Computed values

| Crystal | Symmetry | Method | Result |
|---|---|---|---|
| Ba3 Cu1 In2 | #15 | r²SCAN | abs(CQ) for In 125 MHz; highest zero-field quadrupole resonance frequency of the In nuclei 19.2 MHz |
| C24H26Cl2CoN4O16 | P-1 | r²SCAN+rVV10 | abs(CQ) for Cl 2.03 MHz; highest zero-field quadrupole resonance frequency of the Cl nuclei 1.14 MHz |
| BaPtZnSn2 | P4/nmm | r²SCAN | abs(CQ) for Zn 9.60 MHz; highest zero-field quadrupole resonance frequency of the Zn nuclei 2.88 MHz |
| Gd1 In1 Se3 Zn1 | #63 | r²SCAN+rVV10 | abs(CQ) for Zn 9.16 MHz; highest zero-field quadrupole resonance frequency of the Zn nuclei 2.71 MHz; EFG Vzz (In) -1.35 ×10²¹ V/m²; asymmetry parameter η of the In EFG tensor 0.86; abs(CQ) for In 25.2 MHz; highest zero-field quadrupole resonance frequency of the In nuclei 3.94 MHz |
| Ir1 La1 Mg1 | #62 | r²SCAN | abs(CQ) for Mg 2.28 MHz; highest zero-field quadrupole resonance frequency of the Mg nuclei 0.651 MHz |
| Au1 Hf1 Nb1 | #129 | r²SCAN | abs(CQ) for Nb 52.0 MHz; highest zero-field quadrupole resonance frequency of the Nb nuclei 8.67 MHz |
| Dy2 In1 Ni2 | #65 | r²SCAN | abs(CQ) for In 233 MHz; highest zero-field quadrupole resonance frequency of the In nuclei 38.6 MHz |
| Nb2 Ta1 W1 | #123 | r²SCAN | abs(CQ) for Nb 24.8 MHz; highest zero-field quadrupole resonance frequency of the Nb nuclei 3.83 MHz; EFG Vzz (W) 1.10 ×10²¹ V/m²; asymmetry parameter η of the W EFG tensor 0.00 |
| Ga4 Ho1 Ti2 | #139 | r²SCAN | abs(CQ) for Ga 27.1 MHz; highest zero-field quadrupole resonance frequency of the Ga nuclei 13.9 MHz |
| Cu1 La1 Pt2 Sc1 | #119 | r²SCAN | abs(CQ) for Sc 4.10 MHz; highest zero-field quadrupole resonance frequency of the Sc nuclei 0.880 MHz; EFG Vzz (Cu) -3.37 ×10²¹ V/m²; asymmetry parameter η of the Cu EFG tensor 0.00; abs(CQ) for Cu 17.9 MHz; highest zero-field quadrupole resonance frequency of the Cu nuclei 8.97 MHz |
| La2MgAg3Zn4 | P-4m2 | r²SCAN | abs(CQ) for Mg 5.34 MHz; highest zero-field quadrupole resonance frequency of the Mg nuclei 1.60 MHz |
| Cl1 H1 Sc1 | #166 | r²SCAN+rVV10 | abs(CQ) for H 0.0071 MHz; highest zero-field quadrupole resonance frequency of the H nuclei 0.0053 MHz; EFG Vzz (Cl) 0.60 ×10²¹ V/m²; asymmetry parameter η of the Cl EFG tensor 0.00; abs(CQ) for Cl 1.18 MHz; highest zero-field quadrupole resonance frequency of the Cl nuclei 0.589 MHz |